Formula  Symmetry  Functional  net magnetization [μB per atom]
VFeB$_{8}$  P2/m  PBE  0.00
IrSeI  F$\bar{4}$3m  rev-vdW-DF2  0.00
BaSn  Cmcm  r2SCAN  0.00
cesium dimolybdate  C2/c  r2SCAN+U  0.00